C$_8$H$_{16}$FeN$_4$Na$_2$O$_4$S$_2$ (space group P2$_1$/c, #14), (100) face, H$_{0.5}$O$_{0.5}$ (out of HON) termination above 0.5 H (out of 2 H), half a plane of Na, 1.5 H (out of 2 H), H$_{0.5}$O$_{0.5}$N (out of HON) and H; r2SCAN+rVV10; filled surface states above valence top: 0.28 eV; tensile surface stress averaged over directions: 0.3 N/m
Pb6O4(BO3)(NO3) (space group Pmmn), (011) surface, ending in O over O, from the bulk band edges; HSE06; electron affinity: 3.06 eV
Er2HfS5 (space group Pnma), S vacancy, site 8d at 0.1 0.04 0.66; r2SCAN with HSE06 band edges (remark: further charges may be stable); unpaired electrons (charge +2): 0.00; unpaired electrons (charge +1): 1
Ba5P4 (space group Cmce), Ba migration by the vacancy mechanism, charge: 2, path: the easiest; HSE06 on a learned potential's paths; migration barrier: 0.70 eV
IrPTe (space group Pbca, #61), Vac$_{\mathrm{P}}$, growth conditions most conducive to defect formation; r2SCAN with HSE06 band edges (remark: further charges may be stable); formation energy with Fermi level in mid gap: 1.70 eV
Ta$_4$FeP (space group P4/mcc, #124), (110) face, half a plane of Ta termination above Ta, FeP, Ta, 2 Ta and Ta; r²SCAN; surface energy: 2.91 J/m²
Y$_{0.238}$Mg$_{0.762}$NiSb (space group F-43m, #216), random solid solution; r²SCAN; mean nearest neighbour distances (Y–Ni): 2.70 Å; mean nearest neighbour distances (Mg–Ni): 2.64 Å
YBiSe3 (space group P21/m), Se on Bi's site, in the growth that favours it most; r2SCAN+rVV10 with HSE06 band edges; formation energy with Fermi level at valence band top (charge +1): 0.92 eV; formation energy with Fermi level at valence band top (charge 0): 1.66 eV; formation energy with Fermi level at valence band top (charge -1): 2.60 eV; formation energy with Fermi level at valence band top (charge -2): 4.27 eV; formation energy with Fermi level at valence band top (charge -3): 4.89 eV
BaGeSiS$_4$ (space group P2$_1$/m, #11), As$_{\mathrm{Ge}}$, growth conditions most conducive to defect formation; r2SCAN+rVV10 with HSE06 band edges (remark: further charges may be stable); formation energy with Fermi level at valence band top (charge +1): -0.36 eV; formation energy with Fermi level at valence band top (charge 0): 1.62 eV; formation energy with Fermi level at valence band top (charge -1): 3.54 eV
Li$_2$Sm$_2$Ge$_3$ (space group Cmcm, #63), (100) face, Li$_2$Sm$_2$Ge$_3$ termination above Li$_2$Sm$_2$Ge$_3$; r²SCAN; tensile surface stress averaged over directions: 0.0 N/m
In$_2$TiO$_3$ (space group Pnma, #62), (101) face, In termination above In and O; r2SCAN+U; tensile surface stress averaged over directions: 0.3 N/m
LaY$_7$O$_{12}$ (space group C2/c, #15), (001) face, Y$_4$O$_6$ termination above O and, on the other side, O termination above YO, O and LaY; r²SCAN; mean surface energy: 1.25 J/m²; filled surface states above valence top: 0.28 eV; empty surface states below conduction bottom: 0.78 eV; mean tensile surface stress averaged over directions: 0.3 N/m
beta-Y$_2$Si$_2$O$_7$ (space group C2/m, #12), Vac$_{\mathrm{Si}}^{0}$, Si-rich regime; r²SCAN; change of net moment: 0.0 μB
K2AgAs3Se6 (space group P21/c), self-trapped electron; r2SCAN+rVV10; trapping energy: 0.05 eV; level below conduction band: 0.59 eV; distortion energy: 0.54 eV
DyZn$_{12}$ (space group I4/mmm, #139), (100) face, half a plane of Zn termination above Zn and 4 Zn and, on the other side, half a plane of Zn termination above DyZn$_4$; r²SCAN; mean surface energy: 1.18 J/m²; mean tensile surface stress averaged over directions: 1.3 N/m
Zn$_3$Se$_2$S (space group Cc, #9), S$_{\mathrm{Zn}}$, at (0.02, 0.42, 0.01), Wyckoff 4a; r2SCAN with HSE06 band edges; transition level above valence band (+2/+1): 0.10 eV; transition level below conduction band (+2/+1): 2.58 eV; transition level above valence band (+1/0): 0.53 eV; transition level below conduction band (+1/0): 2.14 eV; transition level above valence band (0/-1): 1.59 eV; transition level below conduction band (0/-1): 1.08 eV
Al4TiO8 (space group C2/m), interstitial O; r2SCAN with HSE06 band edges; unpaired electrons (charge +2): 0.00; unpaired electrons (charge +1): 1; unpaired electrons (charge 0): 0.00; unpaired electrons (charge -2): 0.00
Ba$_2$YNbO$_6$ (space group Fm-3m, #225), (110) face, 2 O termination above Ba$_2$YNbO$_2$, from the bulk band edges; r²SCAN; electron affinity: 2.36 eV
SrSc2S4 (space group Pnma), Zr on Sc's site, site 4c at 0.08 0.25 0.9; HSE06 (remark: further charges may be stable); transition level above valence band (+1/0): 2.15 eV; transition level below conduction band (+1/0): 0.18 eV
SrGa$_2$S$_4$ (space group Cccm, #66), (010) face, half a plane of Sr termination above S; r²SCAN; surface energy: 0.48 J/m²
GaAl$_2$N$_3$ (space group Cm, #8), (001) face, Al termination above N, N, Ga, Al, N and N and, on the other side, Ga termination above N, N, Al and Al; r²SCAN; mean surface energy: 3.21 J/m²; mean tensile surface stress averaged over directions: -0.3 N/m
C$_2$H$_5$LiS (space group P2$_1$/c, #14); r2SCAN+rVV10; exfoliation energy: 8.6 meV/Å²; exfoliation energy: 12 meV/atom; layer ionisation energy: 4.66 eV; layer electron affinity: 0.88 eV
AlNb$_{0.1}$Ta$_{0.9}$O$_4$ (space group C2/m, #12), random solid solution; r²SCAN; mixing energy: 0.1 meV/atom; interaction parameter: 0.006 eV per shared site; density: 6.20 g/cm³; volume above Vegard's law: 0.0 %
La₃CuSnSe₇ (space group P6₃), F dopant on a Se site (F_Se), Wyckoff position 6c at (0.1, 0.25, 0.47); r2SCAN+rVV10 with HSE06 band edges; zero phonon line (hole capture at charge -1): 1.46 eV; relaxation energy (hole capture at charge -1): 0.80 eV; mean phonon energy (hole capture at charge -1): 12 meV; lower bound on the Huang Rhys factor (hole capture at charge -1): 68.3; classical barrier to nonradiative capture (hole capture at charge -1): 0.13 eV; emission peak if radiative (hole capture at charge -1): 0.65 eV